Simulation summary

baddeleyite-type HfO₂, Ti substitutional on Hf, spin state with total moment 1 μB for defect charge +1 and 0 μB for defect charge 0 by HSE06 hybrid DFT => mass-weighted displacement ΔQ between the charge states (+1/0) 2.89 amu^½ Å, largest displacement of an atom between the charge states (+1/0) 0.22 Å